First-principles data

formula, symmetry, functional, result
NbScSb, I4/mmm, r²SCAN, interband ε2 (3 eV) 9.6; interband ε2 (5 eV) 8.7
Zn3AuCu, Cmcm, r²SCAN, interband ε2 (3 eV) 9.3; interband ε2 (5 eV) 4.4
InCo2La5, Immm, r²SCAN, interband ε2 (3 eV) 13; interband ε2 (5 eV) 5.7
In3Pd4Ti, P4/mmm, r²SCAN, interband ε2 (0.5 eV) 45; interband ε2 (0.75 eV) 33; interband ε2 (1 eV) 22; interband ε2 (1.25 eV) 22; interband ε2 (1.5 eV) 19; interband ε2 (2 eV) 27
GaAg4Mg5, P4/mmm, r²SCAN, interband ε2 (0.5 eV) 75; interband ε2 (0.75 eV) 29; interband ε2 (1 eV) 19; interband ε2 (1.25 eV) 35; interband ε2 (1.5 eV) 25; interband ε2 (2 eV) 17
GaAuPt3Ba, P-6m2, r²SCAN, interband ε2 (0.5 eV) 46; interband ε2 (0.75 eV) 40; interband ε2 (1 eV) 24; interband ε2 (1.25 eV) 21; interband ε2 (1.5 eV) 27; interband ε2 (2 eV) 19
GaZn2Ir2, P4/mbm, r²SCAN, interband ε2 (0.5 eV) 2.9; interband ε2 (0.75 eV) 6.2; interband ε2 (1 eV) 15; interband ε2 (1.25 eV) 11; interband ε2 (1.5 eV) 15; interband ε2 (2 eV) 13
AlAg2Pd3, Cmmm, r²SCAN, interband ε2 (3 eV) 8.6; interband ε2 (5 eV) 4.9
Cr4MoSc, F-43m, r²SCAN, interband ε2 (0.5 eV) 18; interband ε2 (0.75 eV) 27; interband ε2 (1 eV) 33; interband ε2 (1.25 eV) 44; interband ε2 (1.5 eV) 46; interband ε2 (2 eV) 49
YCuAuIn, F-43m, r²SCAN, interband ε2 (3 eV) 8.6; interband ε2 (5 eV) 8.0
CrZnMg6O8, P4/mmm, r2SCAN+U, interband ε2 (3 eV) 0.05; interband ε2 (5 eV) 0.12
NiPt2Zn4, R-3m, r²SCAN, interband ε2 (0.5 eV) 92; interband ε2 (0.75 eV) 50; interband ε2 (1 eV) 28; interband ε2 (1.25 eV) 19; interband ε2 (1.5 eV) 24; interband ε2 (2 eV) 13
GaIn4Au3Sr2, P-4m2, r²SCAN, interband ε2 (0.5 eV) 68; interband ε2 (0.75 eV) 31; interband ε2 (1 eV) 27; interband ε2 (1.25 eV) 27; interband ε2 (1.5 eV) 26; interband ε2 (2 eV) 14
RhLaSi, P4/nmm, r²SCAN, interband ε2 (3 eV) 17; interband ε2 (5 eV) 8.2
Ca2Cu4GaSi3, P-4m2, r²SCAN, interband ε2 (3 eV) 7.8; interband ε2 (5 eV) 7.8
ZnIrRhZr, F-43m, r²SCAN, interband ε2 (3 eV) 16; interband ε2 (5 eV) 15